PET-OMAD-S (machine-learned potential) gives Nb₃Mo (C2/m) a highest Gamma-point phonon wavenumber of the calculated cell of 232.4 1/cm.

MACE-MPA-0 (machine-learned potential) predicts that BeCdO₂ (I4̄2d) (uniaxial [100] strain of +2%, laterally clamped) has a strain energy of 3.035 meV atom⁻¹ and an axial stress under uniaxial loading (tensile positive) of 4.473 GPa.

GGA-PBEsol predicts that La₂PdSi₃ (Pmm2) has a formation enthalpy of -0.9 eV atom⁻¹.

r²SCAN predicts that ZrPtS₃Se (Cm) (remark: doubtful) has a directionally averaged hole effective mass (harmonic mean) of 0.497 mₑ.

r²SCAN gives Mg₅SSeTe₃ (R3m) (uniaxial strain ∥ [0001]: -1.6%) a strain energy of 1.406 meV atom⁻¹ and an axial stress under uniaxial loading (tensile positive) of -0.933 GPa.

r²SCAN gives Rb₂YScS₄ (P2/m) a lowest optical phonon frequency at Γ (imaginary shown as negative) of 65.29 1/cm, a mean high-frequency relative permittivity of 4.751 and a long-wavelength refractive index n_∞ averaged over polarisation directions of 2.180.

r2SCAN+D3(BJ)-ATM predicts that La₂YF₃Br₆ (C2/m) has an electron band mass of 1.11 mₑ.

DD-r2SCANH gives InGaAl₂P₄ (P4̄2m) a calculated energy gap of 2.4 eV.

PBEsol+D3(BJ) predicts that InAlP₂ (P3m1) (biaxially strained by -1.5% in the (0001) plane) has a volume of 22 A^3/atom.

r²SCAN gives NaFe₂IO₆ (R3) (remark: doubtful) an electron band mass of 5.59 mₑ.

r²SCAN gives TiPdPtAu (I4̄m2) a ρ(300 K) of 11 uOhm cm.

GGA-PBEsol gives LiCuZn₂ (P6₃/mmc) (remark: without LO-TO splitting) a maximum zone-center phonon frequency (no LO-TO splitting) of 396 1/cm.